Compound, Symmetry, Functional, Calculated band gap [eV]
GaIn2PAs2, "Imm2, orthorhombic", DFT (PBEsol), 0.0
Sn2Ge3S2Se3, R3m, HSEsol, 0.3